Task: estimate the LAK on r2SCAN geometries result for a Zn atom (bonded to 5 O at 1.96 to 2.17 Å) in a-InGaZnO (In:Ga:Zn = 5:1:6) (defect-free, quenched sample 3) (remark: such values missed their lab check; a learned potential made the glass; the sign means little, as η is near 1).
Answer: nuclear quadrupole coupling constant C_Q of ⁶⁷Zn -25.8 MHz

Task: estimate the LAK on r2SCAN geometries result for a Zn atom (bonded to 4 O; 3.84 Å from the defect) at an O vacancy (charge 0; the missing O was bonded to 1 Ga and 2 Zn; nearest metals Zn at 1.6 Å, Ga at 1.7 Å, Zn at 1.8 Å, Zn at 2.7 Å and Zn at 3.3 Å) in a-InGaZnO$_{4}$ (remark: such values missed their lab check; a learned potential made the glass).
Answer: nuclear quadrupole coupling constant C_Q of ⁶⁷Zn 24.1 MHz